{"formula": "CaFe₂Ta₂O₉", "sg": "Cmc2₁", "xc": "PBE+U", "energy of formation [eV per atom]": -2.78}